Calculated properties

Crystal  Space group  Case  Theory  Remark  Result
aqueous SiH2(OH)-GeH3 + OH⁻ reaction (Si–Ge cleavage, SiGe cluster model)  -  microsolvated by 3 extra waters, 1 mol/L etchant, associative route  ωB97M-V/SMD//B3LYP-D4  this method missed its lab check; ωB97M-V's barriers for Ge and SiGe are far above those from measured etch rates  ΔE‡_elec(gas) contribution to ΔG‡ (25 °C) 32.9 kJ mol⁻¹; contribution of implicit solvation to the free energy of activation at 25 °C 13.2 kJ mol⁻¹; ZPE part of the Gibbs barrier (25 °C) 0.4 kJ mol⁻¹; thermal enthalpy component of the free energy barrier at 25 °C -6.7 kJ mol⁻¹; entropy correction (-TΔS) to the Gibbs activation energy at 25 °C 19.4 kJ mol⁻¹
SiHN(C(CH3)(NCH(CH3)2))(CH(CH3)2)* → iPr-amd* + SiH* on Co(0001)  -  iPr-amd: N,N'-diisopropylacetamidinate  optB88-vdW//rev-vdW-DF2  the same calculation in rev-vdW-DF2 missed its lab check  activation energy from the adsorbed reactant 0.35 eV
gaseous GaEt2  -  name: diethylgallium  B2GP-PLYP-D3(BJ)//ωB97X-D3(BJ)  not checked against measurements  vertical ionization energy 6.75 eV; IE_ad 5.73 eV; electron affinity (vertical) 0.62 eV; adiabatic electron affinity (EA_a) 1.00 eV; VDE of the anion 1.26 eV
2-atom Rh cluster on the bare α-MoO3(010) surface  -  no reaction with the surface  r2SCAN+rVV10  this method missed its lab check; an atom lies within the surface  energy of the heaped or upright form less the flat-lying form 0.26 eV
titanium(III) nitride  Fm-3m  free-standing [100] nanowire (d = 0.96 nm), longitudinal transport at 300 K, one 32-atom Ti16N16 unit per period  PBEsol on rescaled r2SCAN geometries  not checked against measurements; its moments gain little, and may vanish with more k-points  ballistic conductance at E − E_F = -0.2 eV 8.58 G₀; ballistic conductance at E − E_F = -0.1 eV 10.1 G₀; ballistic conductance at E − E_F = +0.1 eV 10.4 G₀; ballistic conductance at E − E_F = +0.2 eV 10.1 G₀
bare, unpassivated (-111) surface of the monoclinic polymorph of ZrO2  -  surface Zr atom (bonded to 6 O, and to Cl of the adsorbate; 1.3 Å below the adsorbate-free surface's top heavy atom; one of 4 alike) beside reacted Si2Cl6 (split into Cl4Si2 (on O and Zr) and 2 × Cl (on Zr)), adsorbed at a surface density of 0.75 × 10¹⁴ per cm²  HSE06 ΔSCF on r2SCAN+rVV10 geometries  its lab check passed, but had no case like this; other products may be lower; less sure for a transition metal in a compound  Zr 3d5/2 CLS relative to the substrate component -0.01 eV
amorphous Al2O3 surface bearing 7.2 OH groups per nm²  -  reaction MoCl5 → MoCl4* + Cl* (with one of the surface's O pulled off it and onto the Mo in the product's settled form, so that the unit has no bond to the surface), slab cell with a surface area of 1.11 nm²  optB88-vdW//r2SCAN+rVV10  r2SCAN+rVV10 missed its lab check on barriers; a higher saddle may lie on the way; one patch of a glass that a learned potential made; other bonds change too; the slab has a lower form  E_TS − E(separated reactants) -1.58 eV
molybdenum  Im-3m  free-standing [110] nanowire (d = 1.27 nm), 36 atoms/cell, 300 K, I ∥ wire axis  PBEsol + non-self-consistent spin-orbit coupling on rescaled r2SCAN geometries  not checked against measurements; the k-mesh may miscount a channel  G_ball 12.4 G₀; Sharvin conductance per unit cross section G_Sh/A 0.771 ×10¹⁵ S/m²; ballistic conductance per unit area relative to bulk 0.631; relative conductivity σ/σ_bulk (constant-τ approximation, same τ for both) 0.213
gaseous RuF(NH2)  -  name: amidofluororuthenium  r2SCAN-D4//ωB97X-D3(BJ)  -  E(triplet) − E(quintet) 0.45 eV
gas-phase reaction IrBr2 → IrBr + Br  -  -  a collision-limit estimate on PBE0-D3(BJ)  not checked against measurements; spin-orbit coupling is treated only roughly  upper bound on log10(k∞/s⁻¹) at 200 °C -21.4; upper bound on log10(k∞/s⁻¹) at 300 °C -14.7; upper bound on log10(k∞/s⁻¹) at 400 °C -10.0
the gas-phase ion-pair formation e⁻ + P(OMe)3 → P(OMe)2⁺ + OCH3⁻ + e⁻  -  -  r2SCAN-D4//ωB97X-D3(BJ)  not checked against measurements  thermochemical threshold at 0 K 8.82 eV
interstitial O in amorphous In-Ga-Zn oxide (In:Ga:Zn = 1:3:2)  -  at a site where it rests at charge 0 as a peroxide ion, with O bonded to Ga at 1.87 Å, Zn at 2.07 Å, and O bonded to In at 2.19 Å, In at 2.25 Å  HSE06  a learned potential made the glass; not checked against measurements, and a related check on crystals missed; a single hole may be bound too weakly; one site in one model  (0/1-) charge transition level below the CBM 0.76 eV; (1-/2-) charge transition level below the CBM 1.79 eV; (0/1-) charge transition level above the VBM 2.01 eV; (1-/2-) charge transition level above the VBM 0.98 eV